crystal & space group & case & functional & remark & ΔH$_f$ [eV atom⁻¹] \\
\hline
CoCu$_3$In$_2$ & #8 & - & DFT (LDA) & doubtful: it includes the strain energy of another functional's geometry & 0.15 \\
Pd$_5$Co$_2$Sn & #139 & - & MS-B86bl & doubtful: it includes the strain energy of another functional's geometry & -0.23 \\
LaRuZn$_4$ & #216 & - & rev-vdW-DF2 & doubtful: it includes the strain energy of another functional's geometry & -0.17 \\
Rb$_3$TaSeTe$_3$ & #36 & ordering with Cm symmetry, 40% of pairs unlike & PET-OMat-S (machine-learned potential) & - & -0.89 \\
orthorhombic Cu$_3$Ge & - & - & SCAN & doubtful: it includes the strain energy of another functional's geometry & -0.04 \\
AgLaO2 & R-3m & - & DFT (LDA) & doubtful: it includes the strain energy of another functional's geometry & -2.36 \\
GaHfZr$_2$N$_4$ & #10 & - & SevenNet-l3i5 (machine-learned potential) & - & -1.19 \\
YCo$_2$P$_2$ & #139 & - & DFT-HSE06 & doubtful: it includes the strain energy of another functional's geometry & -1.02 \\
WHf$_2$S$_4$Se$_2$ & #156 & - & HSE06+D3(BJ) & doubtful: it includes the strain energy of another functional's geometry & -1.24 \\
Ge₈H₁₉AlCl₂N₂ & P2₁ & - & r2SCAN+D3(BJ) & - & -0.10 \\
Ca$_8$Ir & #225 & - & PET-OMat-S (machine-learned potential) & - & -0.14 \\
ordered ZnS$_{0.5}$Se$_{0.25}$Te$_{0.25}$ & #156 & - & PBEsol+D3 & doubtful: it includes the strain energy of another functional's geometry & -0.63 \\
Mg$_5$BeNiS$_8$ & #71 & - & r2SCAN+rVV10 & - & -1.28 \\
VTi3Te8 & R-3m & - & MACE-MPA-0 (machine-learned potential) & doubtful: it includes the strain energy of another functional's geometry & -0.62 \\
C$_4$H$_{12}$I$_6$O$_4$Ta$_2$ & #2 & - & rVV10 & - & -0.76 \\
Al$_3$NiRh & #156 & - & DFT-HSE06 & - & -0.84 \\
Bi$_2$SbAsS$_6$Se$_2$ & #1 & - & DFT-r2SCAN & - & -0.15 \\
CrCo3Te4 & P-43m & - & MACE-MPA-0 (machine-learned potential) & - & -0.01 \\
Zr$_2$BP & #63 & - & DFT-PBEsol & - & -0.99 \\
TiTaFeIr & #216 & - & DFT-r2SCAN & - & -0.49 \\
HfWVTe₆ & P3m1 & - & rev-vdW-DF2 & - & -0.30 \\
RbBiCl6 & R-3m & - & DFT-PBEsol & - & -0.93 \\
ordered Ga$_{0.25}$Al$_{0.75}$P$_{0.5}$Sb$_{0.5}$ & #38 & - & PET-MAD-S 1.6 (machine-learned potential) & - & -0.39 \\
K₂HfRuO₆ & Fm3̄m & - & MACE-MPA-0 (machine-learned potential) & - & -2.09 \\
MnFeCo$_2$Ni & #42 & - & vdW-DF2 & doubtful: it includes the strain energy of another functional's geometry & 0.16 \\
Cd4N2Se & Cmcm & - & PET-OMat-S (machine-learned potential) & - & 0.29 \\
C3H5Cl5NNb & Pna21 & - & r2SCAN+rVV10 & - & -0.71 \\
InCoGaF$_6$ & #5 & - & r2SCAN+rVV10 & - & -2.43 \\
Cu$_2$GaFeO$_4$ & #187 & - & DFT-PBEsol & doubtful & -1.16 \\
K$_2$SnSeTe & #11 & - & PET-OMat-S (machine-learned potential) & - & -0.85 \\
WCu$_5$ & #38 & - & PET-OMat-S (machine-learned potential) & - & 0.23 \\
ordered Sn$_{0.25}$Ge$_{0.75}$Se & #139 & - & DFT-PBEsol & - & -0.27 \\